lithium zinc nitride (100) (F4̄3m)/zirconia(111̄) (P2₁/c) stack
functional: r2SCAN+rVV10 with HSE06 band edges
valence-band offset (LiZnN minus ZrO₂): 3.52 eV
conduction-band offset (LiZnN minus ZrO₂): 0.213 eV

P-4m2 InGaAs2(100) [zincblende (110)] on R-3m RbHoSe2(10-14)
functional: r2SCAN+rVV10 with HSE06 band edges
remark: 4f levels left out
valence-band offset (InGaAs₂ minus RbHoSe₂): 0.768 eV
conduction-band offset (InGaAs₂ minus RbHoSe₂): -1.24 eV

lead telluride (110) (Fm3̄m)/vanadium pentoxide (001) (P2₁/m) stack
functional: r2SCAN+rVV10 with HSE06 band edges
valence-band offset (PbTe minus V₂O₅): 2.46 eV
conduction-band offset (PbTe minus V₂O₅): 0.00831 eV

F-43m ScNiSb(100) on Fd-3m Ge(100)
functional: r2SCAN+rVV10 with HSE06 band edges
valence-band offset (ScNiSb minus Ge): -0.138 eV
conduction-band offset (ScNiSb minus Ge): -0.448 eV

lead sulfide (100) (Fm3̄m)/magnesium oxide (100) (Fm3̄m) stack
functional: r2SCAN+rVV10 with HSE06 band edges
valence-band offset (PbS minus MgO): 1.74 eV
conduction-band offset (PbS minus MgO): -4.51 eV

cesium tellurium chloride (110) (Fm3̄m)/copper indium diselenide (110) (I4̄2d) stack
functional: r2SCAN+rVV10 with HSE06 band edges
valence-band offset (Cs₂TeCl₆ minus CuInSe₂): -2.38 eV
conduction-band offset (Cs₂TeCl₆ minus CuInSe₂): 0.0719 eV

cesium zirconium chloride (110) (Fm3̄m)/aluminum arsenide (110) (F4̄3m) stack
functional: r2SCAN+rVV10 with HSE06 band edges
valence-band offset (Cs₂ZrCl₆ minus AlAs): -3.30 eV
conduction-band offset (Cs₂ZrCl₆ minus AlAs): -0.357 eV

lanthanum copper oxysulfide (001) (P4/nmm)/strontium titanate (100) (Pm3̄m) stack, lattice match 2
functional: r2SCAN+rVV10 with HSE06 band edges
valence-band offset (LaCuOS minus SrTiO₃): 1.84 eV
conduction-band offset (LaCuOS minus SrTiO₃): 1.36 eV

tungsten disulfide (0001) (P6₃/mmc)/gallium nitride (110) (F4̄3m) stack, lattice match 3
functional: r2SCAN+rVV10 with HSE06 band edges
valence-band offset (WS₂ minus GaN): 0.969 eV
conduction-band offset (WS₂ minus GaN): -0.531 eV

argon(100) (Fm3̄m)/MgTe₂O₅(001) (Pbcn) stack, lattice match 2
functional: r2SCAN+rVV10 with HSE06 band edges
valence-band offset (Ar minus MgTe₂O₅): -5.84 eV
conduction-band offset (Ar minus MgTe₂O₅): 1.30 eV

YCuS₂(001) (Pnma)/germanium(111) (Fd3̄m) stack, lattice match 2
functional: r2SCAN+rVV10 with HSE06 band edges
valence-band offset (YCuS₂ minus Ge): -1.90 eV
conduction-band offset (YCuS₂ minus Ge): 0.0807 eV

SrZn₂P₂(0001) (P3̄m1)/thallium bismuth sulfide (0001) (R3̄m) stack
functional: r2SCAN+rVV10 with HSE06 band edges
valence-band offset (SrZn₂P₂ minus TlBiS₂): -0.0816 eV
conduction-band offset (SrZn₂P₂ minus TlBiS₂): 0.967 eV

gallium arsenide (100) (F4̄3m)/boron nitride (100) (F4̄3m) stack
functional: r2SCAN+rVV10 with HSE06 band edges
valence-band offset (GaAs minus BN): 2.89 eV
conduction-band offset (GaAs minus BN): -1.60 eV

silica(101) (P4₁2₁2)/tin dioxide (101) (P4₂/mnm) stack, lattice match 3
functional: r2SCAN+rVV10 with HSE06 band edges
valence-band offset (SiO₂ minus SnO₂): -0.234 eV
conduction-band offset (SiO₂ minus SnO₂): 4.47 eV

AlInAs₂(100) (P4̄m2) [zincblende (110)]/gadolinium titanate (110) (Fd3̄m) stack
functional: r2SCAN+rVV10 with HSE06 band edges
remark: 4f levels left out
valence-band offset (AlInAs₂ minus Gd₂Ti₂O₇): 2.35 eV
conduction-band offset (AlInAs₂ minus Gd₂Ti₂O₇): -0.747 eV

Pmmm KAuO2(010) on F-43m GaAs(110)
functional: r2SCAN+rVV10 with HSE06 band edges
valence-band offset (KAuO₂ minus GaAs): 0.337 eV
conduction-band offset (KAuO₂ minus GaAs): 1.93 eV

alumina(0001) (R3̄c)/zinc telluride (110) (F4̄3m) stack
functional: r2SCAN+rVV10 with HSE06 band edges
valence-band offset (Al₂O₃ minus ZnTe): -3.17 eV
conduction-band offset (Al₂O₃ minus ZnTe): 2.99 eV

zinc gallate (111) (Fd3̄m)/potassium bismuthide (0001) (P6₃/mmc) stack
functional: r2SCAN+rVV10 with HSE06 band edges
valence-band offset (ZnGa₂O₄ minus K₃Bi): -3.50 eV
conduction-band offset (ZnGa₂O₄ minus K₃Bi): 0.752 eV

xenon(111) (Fm3̄m)/SrMg₂As₂(0001) (P3̄m1) stack
functional: r2SCAN+rVV10 with HSE06 band edges
valence-band offset (Xe minus SrMg₂As₂): -4.63 eV
conduction-band offset (Xe minus SrMg₂As₂): 0.482 eV

tellurium(101̄0) (P3₁21)/tin dioxide (101) (P4₂/mnm) stack
functional: r2SCAN+rVV10 with HSE06 band edges
valence-band offset (Te minus SnO₂): 2.81 eV
conduction-band offset (Te minus SnO₂): 0.372 eV

RbErO₂(0001) (R3̄m)/magnesium oxide (100) (Fm3̄m) stack
functional: r2SCAN+rVV10 with HSE06 band edges
remark: 4f levels left out
valence-band offset (RbErO₂ minus MgO): 3.86 eV
conduction-band offset (RbErO₂ minus MgO): 2.26 eV

zinc selenide (110) (F4̄3m)/RbHoO₂(101̄1) (R3̄m) stack
functional: r2SCAN+rVV10 with HSE06 band edges
remark: 4f levels left out
valence-band offset (ZnSe minus RbHoO₂): 0.693 eV
conduction-band offset (ZnSe minus RbHoO₂): -2.03 eV

magnesium selenide (100) (Fm3̄m)/barium metasilicate (001) (P2₁2₁2₁) stack
functional: r2SCAN+rVV10 with HSE06 band edges
valence-band offset (MgSe minus BaSiO₃): 3.08 eV
conduction-band offset (MgSe minus BaSiO₃): -0.839 eV

cesium auride (110) (Pm3̄m)/gallium antimonide (110) (F4̄3m) stack
functional: r2SCAN+rVV10 with HSE06 band edges
valence-band offset (CsAu minus GaSb): -1.23 eV
conduction-band offset (CsAu minus GaSb): -0.774 eV